Ca3MoO6 in R-3, No. 148, (11-20) face / HSE06, as a correction to r2SCAN+rVV10 (remark: from the mean of two faces 0.7 eV apart; about 0.6 eV less on a face of like energy) / ionisation energy by HSE06: 6.18 eV / electron affinity by HSE06: 2.14 eV
Ba6La3Cu6Ta3O25 in Cmmm / r2SCAN+U / magnetic moment: 0.00 μB per atom
GaSiTe in R-3m, No. 166 / r2SCAN+rVV10 / shear modulus: 25 GPa / Young's modulus: 60 GPa
BiF6In in Pmc21, No. 26 / r2SCAN+rVV10 / bulk modulus: 96 GPa
ordered Hg0.3125Cd0.6875P2 in P1, No. 1 / r2SCAN+rVV10 / bulk modulus: 66 GPa
CuMnNiO4 in P4122, No. 91 / r2SCAN+U / volume: 10.0 Å³ per atom
CaFNSr in Pmmn, No. 59 / HSE06 hybrid DFT / formation energy: -1.97 eV per atom
NSi in Pbca, No. 61, (210) face / r2SCAN meta-GGA / surface energy: 2.21 J/m²
Al2S3 in P321, No. 150 / vdW-DF3-opt2 / theoretical band gap: 2.00 eV; vs experiment: Al2S3 (wurtzite): band gap = 4.1 eV (298 K)
CHf3N2 in Immm, No. 71, neutral Hf monovacancy / r2SCAN with the RPA's correction / energy of a vacancy of the least electronegative element with the RPA's correction: 3.63 eV
Al2CdN4Sn in Pc, No. 7 / r2SCAN+rVV10 / formation energy: -0.79 eV per atom
AsBiO4 in I41/a, No. 88 / HSE06 hybrid DFT / theoretical band gap: 4.42 eV
Na6HfSn2S9 in C2/m / HSE06 hybrid DFT / theoretical band gap with spin-orbit coupling: 2.61 eV
CsY3N3 in I4/mmm, no spin / r2SCAN+rVV10 / density: 3.81 g/cm³ / cohesive energy: 5.53 eV/atom / states at Fermi level: 0.203 per eV per atom
anti-K2NiF4-type OP2Sr4 / r2SCAN+rVV10 / magnetic moment: 0.00 μB per atom
GaSi5Ta3 in C2, No. 5 / r2SCAN meta-GGA / formation energy: -0.42 eV per atom
CuO2Pr in P63/mmc, No. 194 / r2SCAN meta-GGA / density: 5.55 g/cm³ / energy above competing phases: 34 meV/atom
Ba15BiCu8O48W8 in P1, No. 1 / r2SCAN+U / theoretical band gap: 0.00 eV
Ca8N2Sn in Immm, No. 71 / r2SCAN+rVV10 / volume: 27.9 Å³ per atom
O5Ti3 in C2/m, No. 12 / r2SCAN meta-GGA / density: 4.28 g/cm³ / energy above competing phases: 4 meV/atom / states at Fermi level: 0.25 per eV per atom; vs experiment: density = 4.21 g/cm³ (298 K)
AlFeMn2Zr2 in Cmcm, No. 63, (130) face / r2SCAN meta-GGA / surface energy: 1.94 J/m²
ordered Ba0.5Sr0.5Te in P4/mmm, No. 123, (110) face / r2SCAN+rVV10 / ionization energy: 4.54 eV
HgSe2W in P-6m2, No. 187, neutral Se monovacancy, selenium-rich environment / r2SCAN+rVV10 / formation energy: 3.09 eV
K2S3SeZnZr in Cm, No. 8 / r2SCAN meta-GGA / shear modulus: 24 GPa / Young's modulus: 60 GPa
Ca3WO6 in P21/c / r2SCAN+rVV10 / shear modulus: 71 GPa / Young's modulus: 182 GPa
Be16Pd3Zn5 in P-43m, No. 215 / r2SCAN meta-GGA / formation energy: -0.24 eV per atom
PdTe2Zr in R-3m, No. 166 / r2SCAN meta-GGA / magnetic moment: 0.00 μB per atom
In5O18Sc3Sn2Zn2 in P3, No. 143 / r2SCAN meta-GGA (remark: without LO-TO splitting) / highest zone-center phonon: 683 cm⁻¹
B2BiFeO6 in R-3, No. 148 / HSE06 hybrid DFT / largest atomic moment: 4.11 μB / magnetisation: 0.00 T / lead of parallel spins over the best other order: -7 meV per magnetic atom
F12Mg3Rh2 in P-421m, No. 113 / r2SCAN meta-GGA / bulk modulus: 86 GPa
Au3Ca8Si12 in Cmmm, No. 65, neutral Ca monovacancy / r2SCAN meta-GGA / change of the net moment by a vacancy: 0.00 μB
B2Ti in I41/amd, No. 141, (103) face / r2SCAN meta-GGA / surface energy: 3.96 J/m²